Task: estimate the r2SCAN meta-GGA result for an Y3Pt gate electrode on a-Al2O3 (remark: a learned potential made the glass).
Answer: work function of the parted electrode 2.95 eV

Task: estimate the r2SCAN meta-GGA result for a V3Al gate electrode on a-Al2O3 (remark: a learned potential made the glass).
Answer: work function of the parted electrode 4.02 eV and unrelaxed work of separation 1.79 J/m²

Q: What does r2SCAN meta-GGA give for Ta on amorphous ZrO2 (remark: a learned potential made the glass)?
A: The work function of the parted electrode is 4.01 eV and the unrelaxed work of separation is 4.04 J/m².

Q: What does r2SCAN meta-GGA give for an AuCr gate electrode on a-HfO2 (remark: a learned potential made the glass)?
A: The work function of the parted electrode is 4.29 eV and the unrelaxed work of separation is 1.60 J/m².

Q: What does r2SCAN meta-GGA give for CdPt on amorphous Al2O3 (remark: a learned potential made the glass)?
A: The work function of the parted electrode is 4.04 eV and the unrelaxed work of separation is 1.10 J/m².

Q: What does r2SCAN meta-GGA give for an IrRh gate electrode on a-Al2O3 (remark: a learned potential made the glass)?
A: The work function of the parted electrode is 4.86 eV and the unrelaxed work of separation is 1.40 J/m².

Q: What does r2SCAN meta-GGA give for an AuCo gate electrode on a-HfO2 (remark: a learned potential made the glass)?
A: The work function of the parted electrode is 4.93 eV and the unrelaxed work of separation is 0.732 J/m².

Task: estimate the r2SCAN meta-GGA result for a HfSi3 gate electrode on a-Al2O3 (remark: a learned potential made the glass).
Answer: work function of the parted electrode 4.31 eV and unrelaxed work of separation 1.36 J/m²

Task: estimate the r2SCAN meta-GGA result for a Pt3Pd gate electrode on a-HfSiO4 (remark: a learned potential made the glass).
Answer: work function of the parted electrode 5.08 eV and unrelaxed work of separation 0.824 J/m²

Q: What does r2SCAN meta-GGA give for a Sb3Al gate electrode on a-Al2O3 (remark: a learned potential made the glass)?
A: The work function of the parted electrode is 4.35 eV and the unrelaxed work of separation is 0.977 J/m².

Task: estimate the r2SCAN meta-GGA result for a Mg3Au gate electrode on a-HfO2 (remark: a learned potential made the glass).
Answer: work function of the parted electrode 3.46 eV

Q: What does r2SCAN meta-GGA give for a Be gate electrode on a-HfSiO4 (remark: a learned potential made the glass)?
A: The work function of the parted electrode is 4.25 eV and the unrelaxed work of separation is 1.97 J/m².

Q: What does r2SCAN meta-GGA give for a Pt3Ni gate electrode on a-HfSiO4 (remark: a learned potential made the glass)?
A: The work function of the parted electrode is 5.24 eV and the unrelaxed work of separation is 0.977 J/m².

Q: What does r2SCAN meta-GGA give for a CaHf gate electrode on a-ZrO2 (remark: a learned potential made the glass)?
A: The work function of the parted electrode is 2.97 eV and the unrelaxed work of separation is 3.39 J/m².

Q: What does r2SCAN meta-GGA give for an Au3Ba gate electrode on a-Al2O3 (remark: a learned potential made the glass)?
A: The work function of the parted electrode is 2.16 eV and the unrelaxed work of separation is 1.18 J/m².

Q: What does r2SCAN meta-GGA give for a Ta3Ir gate electrode on a-Al2O3 (remark: a learned potential made the glass)?
A: The work function of the parted electrode is 4.05 eV and the unrelaxed work of separation is 2.69 J/m².